Calculated properties

compound; symmetry; case; functional; result
SnPbSTe; R3m, #160; -; GLLB-SC; electron effective mass 0.16 m₀
Al₂YLaO₆; R32, #155; -; DFT (PBE); electron effective mass 1.32 m₀
Sn₂PbO₃; Pmmn, #59; 2D sheet, layer number N = 1; HSE06@PBE; ionization potential (IP) 5.45 eV
α-NaS; -; -; HSE06@PBE; theoretical energy band gap 1.89 eV